Formula, Symmetry, Method, net magnetization [μB/atom]
tetragonal ordered Ni3Ga0.5Al0.5, No. 123, DFT (r2SCAN), 0.22